Calculated properties

harmonic transition-state theory on optB88-vdW//rev-vdW-DF2 run on AlH3Cl(ads) → AlH2Cl(ads) + H(ads) on IrAl(110) with mixed Al/Ir termination (remark: the same calculation in rev-vdW-DF2 missed its lab check on barriers; a bond is so stretched that an adsorbate may be little more than its pieces; the barrier may be too low, as DFT didn't follow the whole path) finished: log10 of the forward rate constant in s⁻¹ at 200 °C = 10.9, log10 of the forward rate constant in s⁻¹ at 300 °C = 11.3, log10 of the forward rate constant in s⁻¹ at 400 °C = 11.6, log10 of the reverse rate coefficient in s⁻¹ per surface site at 300 °C, for unit coverages of the reacting species = 5.8
harmonic transition-state theory on r²SCAN+rVV10//rev-vdW-DF2 run on decomposition Ir(CH2CHCH2)(CO)3* → Ir(CH2CHCH)(CO)3* + H* over Si-terminated IrSi(011), indexed with b < a < c (remark: the same calculation in rev-vdW-DF2 missed its lab check on barriers) finished: log10 of the forward rate constant in s⁻¹ at 200 °C = -4.2, log10 of the forward rate constant in s⁻¹ at 300 °C = -1.1, log10 of the forward rate constant in s⁻¹ at 400 °C = 1.2, log10 of the reverse rate coefficient in s⁻¹ per surface site at 300 °C, for unit coverages of the reacting species = 0.6, log10 of the reactive sticking coefficient at 300 °C = 0.0
harmonic transition-state theory on r²SCAN+rVV10//rev-vdW-DF2 run on the reaction SiHF* → SiH* + F* on Si-terminated Mo5Si3(110) (remark: the same calculation in rev-vdW-DF2 missed its lab check on barriers) finished: log10 of the forward rate constant in s⁻¹ at 200 °C = 3.2, log10 of the forward rate constant in s⁻¹ at 300 °C = 4.7, log10 of the forward rate constant in s⁻¹ at 400 °C = 5.9, log10 of the reverse rate coefficient in s⁻¹ per surface site at 300 °C, for unit coverages of the reacting species = 7.1
harmonic transition-state theory on optB88-vdW//rev-vdW-DF2 run on the reaction CH3CHC(O)CHCHCHCH* + O* → CH3CHC(O)CHCHCHC* + OH* on Rh(111) (remark: the same calculation in rev-vdW-DF2 missed its lab check on barriers) finished: 200 °C forward rate constant per site at unit coverages, log10(k/s⁻¹) = 0.7, 300 °C forward rate constant per site at unit coverages, log10(k/s⁻¹) = 3.0, 400 °C forward rate constant per site at unit coverages, log10(k/s⁻¹) = 4.6, log10 of the reverse rate coefficient in s⁻¹ per surface site at 300 °C, for unit coverages of the reacting species = 4.1
harmonic transition-state theory on optB88-vdW//rev-vdW-DF2 run on reaction Al(CH3)(Cp)* → Al(Cp)* + CH3* on Al-terminated Al3Ta(110) (remark: the same calculation in rev-vdW-DF2 missed its lab check on barriers) finished: log10 of the forward rate constant in s⁻¹ at 200 °C = 8.0, log10 of the forward rate constant in s⁻¹ at 300 °C = 8.9, log10 of the forward rate constant in s⁻¹ at 400 °C = 9.4, log10 of the reverse rate coefficient in s⁻¹ per surface site at 300 °C, for unit coverages of the reacting species = 9.4
harmonic transition-state theory on RPBE//rev-vdW-DF2 run on surface reaction CCHCHCHCCHO* + O* ⟶ CCCHCHCCHO* + OH* on the Mo(111) slab finished: 200 °C forward rate constant per site at unit coverages, log10(k/s⁻¹) = 3.7, 300 °C forward rate constant per site at unit coverages, log10(k/s⁻¹) = 5.4, 400 °C forward rate constant per site at unit coverages, log10(k/s⁻¹) = 6.5, log10 of the reverse rate coefficient in s⁻¹ per surface site at 300 °C, for unit coverages of the reacting species = 3.5
harmonic transition-state theory on RPBE//rev-vdW-DF2 run on the reaction CH3N(CH3)CH2C(CH2)O* → CH3N(CH3)CHC(CH2)O* + H* on Cu(111) finished: log10 of the forward rate constant in s⁻¹ at 200 °C = 9.0, log10 of the forward rate constant in s⁻¹ at 300 °C = 10.0, log10 of the forward rate constant in s⁻¹ at 400 °C = 10.7, log10 of the reverse rate coefficient in s⁻¹ per surface site at 300 °C, for unit coverages of the reacting species = 10.4
harmonic transition-state theory on rev-vdW-DF2 run on reaction Al(Me-amd)I* → AlI* + Me-amd* on Al-terminated θ-CuAl2(001), Me-amd: N,N'-dimethylacetamidinate (remark: this method missed its lab check on barriers) finished: log10 of the forward rate constant in s⁻¹ at 200 °C = 8.8, log10 of the forward rate constant in s⁻¹ at 300 °C = 9.7, log10 of the forward rate constant in s⁻¹ at 400 °C = 10.4, log10 of the reverse rate coefficient in s⁻¹ per surface site at 300 °C, for unit coverages of the reacting species = 10.0